Simulation summary

Within DFT-PBEsol, the (0001) facet of W4Re (#166) (slab thickness = 9.1 Å) is found to have a density of states N(E) averaged over approximately E_F ± 0.2 eV of 0.608 states/eV per atom.
Within DFT-PBE, the (110) surface of L10 NiPt (P4/mmm) (7.7 Å film) is found to have a density of states N(E) averaged over approximately E_F ± 0.2 eV of 1.649 states/eV per atom, a degree of spin polarisation around E_F of -53.46 % and a largest local magnetic moment (spin contribution) of 0.823 Bohr magnetons.
The (010) facet of SnGe2 (#44) (H-passivated thin film, t = 19.3 Å) was studied in DFT-PBE (remark: doubtful), where its density of states N(E) averaged over approximately E_F ± 0.2 eV equals 0.018 states/eV per atom.
Within DFT-r2SCAN, a (101) surface slab of dihafnium silicide (~10 Å thick, outermost Si replaced by Ge) is found to have a density of states N(E) averaged over approximately E_F ± 0.2 eV of 0.526 states/eV per atom.
Within DFT-PBEsol, the (010) facet of TaAsO (#14) (slab thickness = 11.3 Å) is found to have a density of states N(E) averaged over approximately E_F ± 0.2 eV of 0.322 states/eV per atom.
The (100) surface of Ru5Rh2 (C2/m) (8.8 Å film) was studied in DFT-r2SCAN, where its density of states N(E) averaged over approximately E_F ± 0.2 eV equals 1.214 states/eV per atom.
The (100) surface of BaSi (Cmcm) (9.9 Å film) was studied in DFT-PBE, where its density of states N(E) averaged over approximately E_F ± 0.2 eV equals 0.703 states/eV per atom.
The (11-20) facet of manganese antimonide (#194) (slab thickness = 6.0 Å) was studied in DFT-r2SCAN, where its density of states N(E) averaged over approximately E_F ± 0.2 eV equals 0.414 states/eV per atom, its degree of spin polarisation around E_F equals 12.15 % and its largest local magnetic moment (spin contribution) equals 3.826 Bohr magnetons.